DFT results

We ran r2SCAN+rVV10 on MgCp2 adsorbed on amorphous Al2O3 with 7.2 F per nm² (coverage 0.90 per nm², intact) (remark: partly dissociated, with a bond stretched by over 18%; one small patch, and a learned potential made the glass; the surface is metastable, as it has a lower form; a bond of the surface opens) and found that its total Bader charge summed over the adsorbate atoms, net of nuclear charge is 0.15 e and its vacuum level shift ΔE_vac due to adsorption is -1.16 eV.
When CH3CH2CH2CH2* dissociation to CH3CH2CHCH2* + H* at the (100) surface of iridium is calculated with optB88-vdW//rev-vdW-DF2 (remark: the same calculation in rev-vdW-DF2 missed its lab check), the activation energy from the adsorbed reactant is 0.32 eV.
We ran rev-vdW-DF2 on the reaction AlH* → Al* + H* on Ni(111) (remark: this method puts whole depositions too far uphill) and found that its reaction energy for separately adsorbed reactants and products is -0.13 eV.
We ran r2SCAN on an O atom (bonded to 3 In and 1 Zn; 3.04 Å from the defect) at interstitial H (charge -1; as H on metal; nearest metals Zn at 1.8 Å, In at 1.8 Å, Zn at 3.2 Å, Ga at 3.4 Å and Ga at 3.7 Å) in a-In–Ga–Zn–O with cation ratio In:Ga:Zn = 4:1:1 (remark: such values missed their lab check; a learned potential made the glass; usually not the lowest form at this charge; includes a lasting rearrangement of the glass) and found that its C_Q(¹⁷O) is -3.62 MHz and its ηQ is 0.54.